| crystal | case | functional | remark | result |
|---|---|---|---|---|
| Re-substituted 2H-MoTe$_{2}$ (P63/mmc, 12.5% of the Mo sublattice, 1.6×10²¹ dopants/cm³) | bulk layered crystal, periodic array of neutral dopants, at the undoped r2SCAN+rVV10 lattice, a competing form, site symmetry -6m2 | r2SCAN+rVV10 | not checked against measurements | energy relative to the preferred form with site symmetry mm2 0.10 eV; mean nearest-neighbor distance of Re 2.689 Å; displacement of Re from the lattice site 0.00 Å |
| Mn-doped Si$_{3}$Ge (P-4m2, 2.08% of Si sites substituted, 7.5×10²⁰ cm⁻³) | ordered alloy, periodic array of neutral dopants, site beside 2 Si and 2 Ge, at the undoped r2SCAN lattice, a competing form, moved to the site beside 4 Si, site symmetry -42m | r2SCAN meta-GGA | not checked against measurements | energy relative to the preferred form with site symmetry mm2 0.18 eV; mean nearest-neighbor distance of Mn 2.410 Å; displacement of Mn from the lattice site 0.00 Å; magnetic moment per dopant 3 μB |